{"compound": "IrNbNi₄", "space_group": "F4̄3m", "method": "r2SCAN+rVV10", "mean density of states in a window of roughly ±0.4 eV centred on E_F [states/eV per atom]": 1.020}
{"compound": "Pt₂SSe₃", "space_group": "P3m1", "method": "DFT-LDA", "mean density of states in a window of roughly ±0.4 eV centred on E_F [states/eV per atom]": 0.208}
{"compound": "LaP₂Pt₂Sr", "space_group": "P6₃/mmc", "system": "neutral La antisite on the Pt site, simulation box of 48 atoms", "method": "HISS", "mean density of states in a window of roughly ±0.4 eV centred on E_F [states/eV per atom]": 0.221}
{"compound": "AlCu₆Zn₅", "space_group": "C2/m", "system": "Pd substituting for Cu (next to 1 Al and 7 Zn), substituted fraction x = 1/18", "method": "r²SCAN", "mean density of states in a window of roughly ±0.4 eV centred on E_F [states/eV per atom]": 0.226}
{"compound": "AlC₃Nb₄ MAX phase", "system": "Co substituting for Al, dopant: Co, 25%", "method": "HSE", "mean density of states in a window of roughly ±0.4 eV centred on E_F [states/eV per atom]": 0.257, "DOS spin polarization near E_F [%]": -5.36, "net spin magnetic moment per cell [Bohr magnetons]": 2.805, "highest spin magnetic moment among all atomic sites [Bohr magnetons]": 2.596}
{"compound": "C₂HfTa₃", "space_group": "P6₃/mmc", "system": "neutral Ta self-interstitial, simulation box of 48 atoms", "method": "SOGGA", "mean density of states in a window of roughly ±0.4 eV centred on E_F [states/eV per atom]": 0.539}
{"compound": "Al₂Au₃Ga", "space_group": "P2₁/m", "method": "SCAN+rVV10", "mean density of states in a window of roughly ±0.4 eV centred on E_F [states/eV per atom]": 0.258}
{"compound": "CuGe₃Pt₄Y₂", "space_group": "P4̄m2", "system": "neutral Pt self-interstitial, simulation box of 30 atoms", "method": "DFT-LDA", "mean density of states in a window of roughly ±0.4 eV centred on E_F [states/eV per atom]": 0.429}
{"compound": "ScSe₂Y", "space_group": "P4/mmm", "system": "neutral Se antisite on the Sc site, simulation box of 32 atoms", "method": "r²SCAN", "mean density of states in a window of roughly ±0.4 eV centred on E_F [states/eV per atom]": 0.505}
{"compound": "Ti5Ta2Pd", "space_group": "Fmm2", "method": "mBEEF", "mean density of states in a window of roughly ±0.4 eV centred on E_F [states/eV per atom]": 1.298}
{"compound": "Hf₅N₄Ti₂Zr", "space_group": "P1", "system": "B substituting for N (next to 3 Hf, 2 Ti and 1 Zr), substituted fraction x = 1/12", "method": "BEEF-vdW", "mean density of states in a window of roughly ±0.4 eV centred on E_F [states/eV per atom]": 0.483}
{"compound": "Cu₃Pt", "space_group": "Pm3̄m", "system": "Hf substituting for Cu, substituted fraction x = 1/24", "method": "BEEF-vdW", "mean density of states in a window of roughly ±0.4 eV centred on E_F [states/eV per atom]": 0.308}
{"compound": "Ga2AlN2As", "space_group": "Imm2", "system": "In substituting for Al, 1 in 5", "method": "HSE", "mean density of states in a window of roughly ±0.4 eV centred on E_F [states/eV per atom]": 0.048}
{"compound": "Sc5Se4", "space_group": "I4/m", "method": "HSE", "mean density of states in a window of roughly ±0.4 eV centred on E_F [states/eV per atom]": 0.631}
{"compound": "Nb6GaGe", "space_group": "Pm-3", "method": "DFT-LDA", "mean density of states in a window of roughly ±0.4 eV centred on E_F [states/eV per atom]": 1.206}
{"compound": "AgAl₃Ni₂", "space_group": "P4/mmm", "system": "neutral interstitial N, simulation box of 24 atoms", "method": "TASK", "mean density of states in a window of roughly ±0.4 eV centred on E_F [states/eV per atom]": 0.334}
{"compound": "NbGe2", "space_group": "P3212", "system": "Mo substituting for Nb, 1 in 9", "method": "HISS", "mean density of states in a window of roughly ±0.4 eV centred on E_F [states/eV per atom]": 0.252}
{"compound": "Cu₃In₄Ni₅", "space_group": "P3m1", "system": "Pt substituting for Cu (next to 5 In and 9 Ni), substituted fraction x = 1/9", "method": "r2SCAN+rVV10", "mean density of states in a window of roughly ±0.4 eV centred on E_F [states/eV per atom]": 0.537}
{"compound": "Al₄Ni₂PtRu", "space_group": "P4/mmm", "system": "Au substituting for Ni (site 1 of 2), substituted fraction x = 1/8", "method": "SOGGA", "mean density of states in a window of roughly ±0.4 eV centred on E_F [states/eV per atom]": 0.388}
{"compound": "Al₃Pd₅", "space_group": "P6₃/mcm", "system": "neutral Al vacancy defect, simulation box of 32 atoms", "method": "vdW-DF3-opt1", "mean density of states in a window of roughly ±0.4 eV centred on E_F [states/eV per atom]": 0.384}
{"compound": "Ag₁₂BiSbSn₂", "space_group": "I4/mmm", "method": "r²SCAN", "mean density of states in a window of roughly ±0.4 eV centred on E_F [states/eV per atom]": 0.275, "mixing enthalpy with respect to P4/mmm Ag₆SnSb and P4/mmm Ag₆SnBi [meV per atom]": 0.664}
{"compound": "famatinite Cu3SbS4", "space_group": "I-42m", "system": "Ti substituting for Sb, 1 in 4", "method": "r2SCAN+SOC", "mean density of states in a window of roughly ±0.4 eV centred on E_F [states/eV per atom]": 0.396}
{"compound": "Al₁₂Mn", "space_group": "Im3̄", "system": "W substituting for Mn, substituted fraction x = 1/4", "method": "GGA-PBEsol", "mean density of states in a window of roughly ±0.4 eV centred on E_F [states/eV per atom]": 0.310}
{"compound": "Au₂Co₃Ta₂", "space_group": "R3̄m", "system": "neutral Au vacancy defect, simulation box of 28 atoms", "method": "r²SCAN", "remark": "doubtful: the cells may be in different spin or electronic states, so their differences needn't come from the stated change", "mean density of states in a window of roughly ±0.4 eV centred on E_F [states/eV per atom]": 0.538}
{"compound": "C₆HfTa₅", "space_group": "P3̄m1", "system": "W substituting for Hf, substituted fraction x = 1/4", "method": "HSE12s", "mean density of states in a window of roughly ±0.4 eV centred on E_F [states/eV per atom]": 0.245}
{"compound": "MAX-phase niobium gallium carbide", "system": "Al substituting for Ga, substituted fraction x = 1/8", "method": "GGA-PBEsol", "mean density of states in a window of roughly ±0.4 eV centred on E_F [states/eV per atom]": 0.391}
{"compound": "Mn₂NiPdSb₂", "space_group": "R3m", "system": "(0001) biaxial strain ε = +2% (a {111} plane of the underlying cubic structure)", "method": "DFT-LDA", "mean density of states in a window of roughly ±0.4 eV centred on E_F [states/eV per atom]": 0.331, "DOS spin polarization near E_F [%]": 50.85, "highest spin magnetic moment among all atomic sites [Bohr magnetons]": 3.643}
{"compound": "Cu₂LuO₄", "space_group": "I4₁/a", "method": "GGA-PBEsol", "mean density of states in a window of roughly ±0.4 eV centred on E_F [states/eV per atom]": 0.402, "DOS spin polarization near E_F [%]": 27.39, "highest spin magnetic moment among all atomic sites [Bohr magnetons]": 0.227}
{"compound": "W2V2S7Se", "space_group": "Cm", "system": "neutral V vacancy (site 1 of 2), 24-atom cell", "method": "HSE06+D3(BJ)", "remark": "doubtful: the cell, or its vacuum, may be too small for this result", "mean density of states in a window of roughly ±0.4 eV centred on E_F [states/eV per atom]": 0.068, "DOS spin polarization near E_F [%]": 64.38, "net spin magnetic moment per cell [Bohr magnetons]": 1.008, "highest spin magnetic moment among all atomic sites [Bohr magnetons]": 0.994}
{"compound": "Mg₃Si₂", "space_group": "P4/mbm", "system": "Ge substituting for Si, substituted fraction x = 1/16", "method": "AM05", "mean density of states in a window of roughly ±0.4 eV centred on E_F [states/eV per atom]": 0.292}
{"compound": "CuGaGeZr", "space_group": "P4/nmm", "system": "Zn substituting for Cu, substituted fraction x = 1/8", "method": "r²SCAN", "mean density of states in a window of roughly ±0.4 eV centred on E_F [states/eV per atom]": 0.460}
{"compound": "CuGeNi₆", "space_group": "P6̄m2", "method": "N12", "mean density of states in a window of roughly ±0.4 eV centred on E_F [states/eV per atom]": 1.275, "DOS spin polarization near E_F [%]": -20.15, "highest spin magnetic moment among all atomic sites [Bohr magnetons]": 0.210}